1. 3C polytype of SiC (F-43m) with indium substituting for 3.7% of the carbon at a dopant density of 1.8×10²¹ cm⁻³, neutral dopants in a periodic supercell, undoped r2SCAN lattice parameters, without SOC: LAK on r2SCAN geometries (remark: not checked against measurements) computed mean energy of the majority-spin In p level in the gap (above the valence band edge) 1.70 eV, computed bottom of the majority-spin In p level in the gap (above the valence band edge) 0.84 eV, computed top of the majority-spin In p level in the gap (above the valence band edge) 2.31 eV, filling of the majority-spin In p level in the gap 99 %, share on In of the majority-spin In p level in the gap 32 %